DFT-r2SCAN gives TaIrGa [P-62m] a reflectance at 450 nm of 55 %, a reflectance at 550 nm of 54 %, a reflectance at 633 nm of 51 % and a reflectance at 650 nm of 50 %.